Pd3Pb2S2 [#166], compare: structure | PBEsol against the same structure relaxed again | PBEsol total energy minus that of the lower structure in the attempt's report: 9 meV/atom